BaCaO12Sr2Zr4 [#44] by HSE06 hybrid DFT (remark: doubtful: it includes the strain energy of another functional's geometry) => mixing enthalpy with respect to Amm2 BaSrZr2O6 and Amm2 CaSrZr2O6 3.202 meV atom⁻¹